Simulation summary

Within r²SCAN, interstitial H near the interface of nitrided SiO2 on the polar faces of 4H-SiC (1.1 Å into the amorphous SiO2 from interface 1, the Si face, (0001), of 4H-SiC against nitrided SiO2, bonded to 1 C at charge +2, bonded to 1 Si at charge -1) (remark: one site in one model; one charge is only metastable; includes a wider rearrangement of the stack; the same calculation in HSE06 missed its lab check) is found to have a thermodynamic transition level ε(+2/+1) relative to the 4H-SiC valence band maximum of -0.52 eV.